DFT-PBEsol predicts that the band of the Si-O stretch of O bonded to Hf and Si (the higher in wavenumber of 2 such; one mode per cell) at the reacting site before the step O-H* + (O)2Hf(C5H5)(NMe2)* → (O)3Hf(C5H5)* + HNMe2 (earlier: HfCp(NMe2)3 binds at O-H and loses NMe2 as HNMe2, then the grafted group loses NMe2 as HNMe2 to another O-H) on amorphous SiO2 with 4.1 OH per nm² (1.5 nm² cell) (remark: one small patch, and a learned potential made the glass) has a mean length of the stretching bonds of 1.619 Å. r2SCAN+rVV10 predicts that the band of the C-C stretch of CH3 bonded to C (mixed with the N-C stretch of CH2 bonded to C and N; the lower in wavenumber of 2 such; 2 modes per cell) at the reacting site after the step N-H* + Hf(NEtMe)4 → N-Hf(NEtMe)3* + HNEtMe on NH₂/H-terminated Si(100)-(2×1) (one of each per dimer, all NH₂ on the same side of the dimer row) (A_cell = 1.2 nm²) (remark: the product may have lower forms) has a mean length of the stretching bonds of 1.529 Å, a Cartesian force constant between the bond's two atoms (along the bond) of 16.9 eV/Å² and a share of the named motion in the band of 29 %. DFT-PBEsol gives the band of the C-H stretch of CH3 bonded to N (the 3rd highest in wavenumber of 4 such; one mode per cell) at the reacting site after the step Hf(NMe2)4 → Hf(NMe2)3* + NMe2* on Ru(0001), with a quarter layer of O in hcp hollows (2×2) (1.0 nm² cell) (remark: the product may have lower forms) a mean length of the stretching bonds of 1.123 Å. r2SCAN+rVV10 gives the band of the Hf-O stretch of OH bonded to Hf (one mode per cell) at the reacting site before the step O-H* + O-MoO2Cl* → (O)2MoO2* + HCl (earlier: MoO2Cl2 binds at O-H and loses Cl as HCl) on (-111) facet of monoclinic HfO₂ hydroxylated to 2.3 terminal and 2.3 bridging OH sites per nm² (A_cell = 1.3 nm²) (remark: other bonds also changed, which the equation doesn't show) a mean length of the stretching bonds of 2.029 Å and a Cartesian force constant between the bond's two atoms (along the bond) of 13.1 eV/Å². rev-vdW-DF2 gives the band of the symmetric Ir-C stretch of C bonded to three Ir and O (mixed with the skeletal bend at Ir bonded to C and 9 Ir; skeletal bend at Ir bonded to C, Co and 9 Ir; one mode per cell) at the reacting site after the step CoCp(CO)2 → Co(C5H5)(CO)* + CO* on clean Ir(111) (A_cell = 1.0 nm²) (remark: the product may have lower forms) a mean length of the stretching bonds of 2.115 Å. rev-vdW-DF2 predicts that the band of the symmetric C-H stretch of CH3 bonded to C (one mode per cell) at the reacting site after the step N-H* + Si(nPr)(OMe)3 → N-Si(nPr)(OMe)2* + MeOH on NH₂/NH-terminated β-Si₃N₄(0001) (6.0 NH₂ nm⁻², 6.0 NH nm⁻²) (A_cell = 1.5 nm²) (remark: the product may have lower forms) has a mean length of the stretching bonds of 1.104 Å. rev-vdW-DF2 predicts that the band of the symmetric C-H stretch of CH3 bonded to Ga (2 modes per cell) at the reacting site before the step O-GaMe2* + H2O → O-GaMe(OH)* + CH4 (earlier: GaMe3 binds at O-H and loses Me as CH4) on a-InGaZnO₄ terminated by OH at an areal density of 6.9 nm⁻² (A_cell = 1.2 nm²) (remark: one small patch, and a learned potential made the glass) has a mean length of the stretching bonds of 1.101 Å.